{"formula": "O vacancy with added NH near the interface of SiO2 on Si(001) (model 2)", "case": "distance from interface 1 into the Si: 0.8 Å", "xc": "r2SCAN meta-GGA", "remark": "one site in one model; not checked against measurements", "passivation reaction energy (negative if exothermic) exchanging atoms with N2 molecules and H2 molecules (Fermi level at mid-gap of Si) [eV]": -1.59, "passivation reaction energy (negative if exothermic) from NH3, releasing H2 (Fermi level at mid-gap of Si) [eV]": -0.60}